CuScSnS3 [P21/m] | DFT-r2SCAN | computed band gap 1.04 eV